alpha-silicon nitride by DFT (r2SCAN) → formation energy per atom -1.28 eV per atom; vs observed: formation enthalpy = -828.9 kJ/mol (α)